formula, space group, case, observed, theory, result
tetragonal Li2BeSiO4, "I-4, tetragonal", -, -, r2SCAN+rVV10, calculated bandgap 7.1 eV
BaMnNi3ZnInGeAs, P4/nmm, -, -, DFT (r2SCAN), mass density 7.10 g cm⁻³; energy above the convex hull of competing phases 77 meV/atom; energy of cohesion 3.77 eV/atom; density of states at the Fermi level 0.41 per eV per atom
orthorhombic Ga2CrO5, "Pnnm, orthorhombic", -, -, r2SCAN+U, ΔH_f -2.0 eV/atom
RbLi(NO3)2, R-3, -, -, hybrid DFT (HSE06), calculated E_g^dir 4.64 eV
spinel Zr3N4, -, -, "Zr3N4 (cubic (c-Zr3N4), I-43d): band gap 1.6 eV", hybrid DFT (HSE06), calculated bandgap 1.6 eV
tetragonal BaIn2Se4, "I422, tetragonal", -, -, DFT (r2SCAN), ΔH_f -1.2 eV/atom
triclinic Ni3Si4O12, "P-1, triclinic", -, -, r2SCAN+U+rVV10, average volume per atom 11 Å³/atom
NbVO4F2, P21/c, -, -, r2SCAN+rVV10, calculated bandgap 2.9 eV
monoclinic BaFeTe3, "P21/c, monoclinic", -, -, DFT (r2SCAN), mass density 5.83 g cm⁻³; energy above the convex hull of competing phases 79 meV/atom; energy of cohesion 3.54 eV/atom; density of states at the Fermi level 0.31 per eV per atom
trigonal HoCrTeO6, "P-31c, trigonal", -, -, r2SCAN+U, modulus of rigidity (G) 84 GPa; modulus of elasticity 216 GPa
cubic Sr2NiRhO6, "Fm-3m, cubic", -, -, r2SCAN+U, ΔH_f -1.9 eV/atom
orthorhombic CuSc2TeO6, "Pnma, orthorhombic", -, -, r2SCAN+rVV10, average volume per atom 13 Å³/atom
orthorhombic BiZn2RhO5, "Pmc21, orthorhombic", -, -, r2SCAN+rVV10, ΔH_f -1.4 eV/atom
tetragonal BaMg3O4, "P4/nmm, tetragonal", -, -, DFT (r2SCAN), mass density 4.47 g cm⁻³; energy of cohesion 5.11 eV/atom
monoclinic Ag3VO4, "P21/m, monoclinic", -, -, hybrid DFT (HSE06), calculated bandgap 2.4 eV
NaPdZn, P4/mmm, -, -, DFT (r2SCAN), ΔH_f -0.4 eV/atom
HfZr2C, Cm, no spin, -, DFT (r2SCAN), ΔH_f -0.5 eV/atom
monoclinic BiAl(BO3)2, "C2, monoclinic", -, -, DFT (r2SCAN), magnetic moment per atom 0.0 μ_B/atom
monoclinic CrP2N5, "C2/c, monoclinic", -, -, r2SCAN+rVV10, maximum local magnetic moment 0.86 μB; net magnetization 0.11 T; Fermi-level spin polarization magnitude 100 %; magnetic energy difference ΔE = E_other − E_FM (lowest-energy other order) 14 meV per magnetic atom
triclinic HfNb2O7, "P-1, triclinic", -, -, r2SCAN+rVV10, average volume per atom 10 Å³/atom
NiSnSb2S6, P21/c, -, -, r2SCAN+rVV10, mass density 4.74 g cm⁻³; energy above the convex hull of competing phases 7 meV/atom; energy of cohesion 3.65 eV/atom
pyrochlore Y2Ti2O7, Fd-3m, -, -, the RPA on formation and cohesion (on r2SCAN's orbitals), atomisation energy per atom within the random phase approximation (RPA) 6.78 eV/atom
monoclinic Ge2ON2, "Cc, monoclinic", -, -, DFT (r2SCAN), ΔH_f -0.4 eV/atom
cubic MnCoIrSi (211), "F-43m, cubic", -, -, DFT (r2SCAN), surface energy 2.4 J m⁻²
monoclinic Au2Sc2SnS4, "Cm, monoclinic", -, -, r2SCAN+rVV10, magnetic moment per atom 0.0 μ_B/atom
tetragonal Mg5Se3, "P4/nmm, tetragonal", -, -, "PET-MAD, harmonic, on a structure that the potential relaxed and DFT didn't", "lowest zone-center optical phonon frequency (MLIP, imaginary shown as negative) 9 1/cm; MLIP highest zone-center phonon frequency without the non-analytical correction 282 1/cm; lowest phonon frequency at cell-doubling wavevectors from a machine-learning potential (negative if imaginary) -69 1/cm; most negative phonon frequency (MLIP, 0 if no imaginary modes) -69 1/cm; highest phonon wavenumber calculated with a machine-learning force field 342 1/cm"
orthorhombic CsKSe, "Pnma, orthorhombic", -, -, DFT (r2SCAN), mass density 3.58 g cm⁻³; energy above the convex hull of competing phases -25 meV/atom; energy of cohesion 2.67 eV/atom
orthorhombic SrHfSnS5, "Pbam, orthorhombic", -, -, DFT (r2SCAN), ΔH_f -1.5 eV/atom
cubic Mo6OsSi, "Pm-3, cubic", -, -, DFT (r2SCAN), average volume per atom 15 Å³/atom
trigonal FeSc2TaS6, "P-31m, trigonal", -, -, r2SCAN+rVV10, magnetic moment per atom 0.0 μ_B/atom
rhombohedral NaAtF6, "R-3, rhombohedral", -, -, DFT (r2SCAN), average volume per atom 16 Å³/atom
tetragonal Sb3S4, "P4/mmm, tetragonal", -, -, r2SCAN+rVV10, magnetic moment per atom 0.0 μ_B/atom